{"formula": "intermetallic Sr4Pt", "sg": "P2/m, monoclinic", "case": "with the lattice vectors of Ba4Pt", "xc": "AM05+U", "computed band-gap energy [eV]": 0.0}
{"formula": "ringwoodite (magnesium orthosilicate)", "case": "uniaxial strain ∥ [111]: -1.5%", "xc": "DFT (r2SCAN)", "computed band-gap energy [eV]": 6.0, "measured": "unstrained Mg2SiO4 (forsterite, Pnma): band gap 8.4 eV (single crystal)"}
{"formula": "intermetallic PdRh2", "sg": "Immm, orthorhombic", "xc": "hybrid DFT (HSE06)", "computed band-gap energy [eV]": 0.0}
{"formula": "ordered Sn0.125Ge0.125Si0.75", "sg": "Pmm2, orthorhombic", "xc": "ωB97X", "computed band-gap energy [eV]": 5.1}
{"formula": "MgSiAsP", "sg": "I2_12_12_1, orthorhombic", "xc": "r2SCAN+rVV10", "computed band-gap energy [eV]": 1.5}
{"formula": "SnPbSeTe", "sg": "Amm2, orthorhombic", "case": "(010)-plane biaxial strain: +1%", "xc": "HSE12s", "computed band-gap energy [eV]": 0.2}
{"formula": "ordered Mg0.5Hg0.25Zn0.25Te", "sg": "Pmm2, orthorhombic", "xc": "B1WC", "computed band-gap energy [eV]": 1.9}
{"formula": "intermetallic TaNb2Mo3", "sg": "P4/mmm, tetragonal", "xc": "DFT-PBEsol", "computed band-gap energy [eV]": 0.0}
{"formula": "lithium orthotellurate", "sg": "R-3, rhombohedral", "xc": "hybrid DFT (HSE06)", "computed band-gap energy [eV]": 5.4}
{"formula": "SrInAlTe4 (strontium indium aluminum telluride)", "sg": "P4/nbm, tetragonal", "xc": "WC", "computed band-gap energy [eV]": 0.7}
{"formula": "BaGe2Te3", "sg": "P-3m1, trigonal", "xc": "DD-RSH-CAM", "computed band-gap energy [eV]": 1.4}
{"formula": "lithium zinc phosphide", "sg": "F-43m, cubic", "xc": "TPSS", "computed band-gap energy [eV]": 1.3, "measured": "band gap 2.04 eV (direct)"}
{"formula": "Nb4Ru", "sg": "R-3m", "xc": "WC", "computed band-gap energy [eV]": 0.0}
{"formula": "ordered GaP0.5Sb0.5", "sg": "Cm, monoclinic", "xc": "r2SCANh", "computed band-gap energy [eV]": 1.1}
{"formula": "CsPbBiCl6", "sg": "P312", "xc": "r2SCAN+D3(BJ)", "computed band-gap energy [eV]": 3.9}
{"formula": "Y2GaSi2 (yttrium gallium silicide)", "sg": "P4/mbm, tetragonal", "xc": "optPBE-vdW", "computed band-gap energy [eV]": 0.0}